crystal	functional	minimum adsorbate–surface C–Ru distance [Å]	longest C–C bond in the adsorbed species [Å]	r(C–H) within the adsorbate [Å]
CH₂C(C)C adsorbate on Ru(0001)	rev-vdW-DF2	1.99	1.50	1.10